formula	case	method	remark	result
diamond cubic silicon	nearest-neighbor Se_{Si}–Zn_{Si} pair, charge 0, atom: Si with 3 Si at 2.35 to 2.36 Å and 1 Se at 2.45 Å, 2.4 Å from the defect	PBEsol ΔSCF on r²SCAN geometries	such values missed their lab check; one k-point can split like atoms by about 0.3 eV; the frozen core may make Si's shifts 10 to 20% too large; less sure, as charge may have moved towards the hole	E_B(Si 2p) − E_B(Si 2p, perfect crystal) 0.76 eV
SiO2 on Si(111)	Si atom (bonded to 4 O at 1.60 to 1.62 Å; 4.0 Å from the defect's centre; 2.4 Å into the amorphous SiO2 from the interface) at interstitial H (charge -1; 0.6 Å into the amorphous SiO2 from the interface) in a stack	PBEsol ΔSCF on HSE06 geometries	atoms' shifts narrowly missed their lab check; one small model of the interface; a lower structure may be missing; the frozen core made Si's shifts 12% too large in test molecules; includes this model's interface dipole	Si 2p binding energy shift with respect to the average in the interior of defect-free silicon 2.78 eV; Si 2p ΔBE (initial-state part, ref. mean BE inside the Si without the defect) 0.78 eV; ΔBE(Si 2p), final-state term, w.r.t. mean line inside defect-free Si 2.00 eV
nitrided SiO2 on the polar faces of 4H-SiC	Si atom (bonded to 4 O at 1.58 to 1.80 Å; 3.0 Å from the defect's centre; 3.8 Å into the amorphous SiO2 from the interface at the Si face (0001) of 4H-SiC) at an O vacancy (charge +2; 5.4 Å into the amorphous SiO2 from the interface at the Si face (0001) of 4H-SiC) in a stack	PBEsol ΔSCF on HSE06 geometries	atoms' shifts narrowly missed their lab check; one small model of the interface; atoms move off their sites; a final state kept from drawing electrons into an empty level; the frozen core made Si's shifts 12% too large in test molecules	Si 2p binding energy shift with respect to the same atom without the defect 1.84 eV; contribution of initial-state effects to the silicon 2p XPS shift compared with the same atom without the defect 2.05 eV; final-state (screening) contribution to the Si 2p binding energy shift relative to the same atom in the defect-free structure -0.21 eV
HfO2/SiO2 on Si(001) (model 2)	Si atom (bonded to 2 O at 1.63 to 1.64 Å and 2 Si at 2.34 to 2.37 Å; 0.5 Å into the Si from the Si/SiO2 interface at the channel's lower face) in a stack	r²SCAN ΔSCF on HSE06 geometries	atoms' shifts narrowly missed their lab check; one small model of the interface; the frozen core made Si's shifts 12% too large in test molecules	Si 2p XPS peak shift towards higher binding energy from the average position inside the elemental silicon 1.76 eV
nitrided SiO2 on Si0.75Ge0.25(110) strained to Si	Si atom (bonded to 3 O at 1.60 to 1.62 Å and 1 N at 1.72 Å; 0.9 Å into the amorphous SiO2 from the interface) in a stack	HSE06 ΔSCF	atoms' shifts narrowly missed their lab check; one small model of the interface; the frozen core made Si's shifts 12% too large in test molecules; includes this model's interface dipole	E_B − ⟨E_B⟩ for Si 2p (average taken inside the Si0.75Ge0.25) 2.91 eV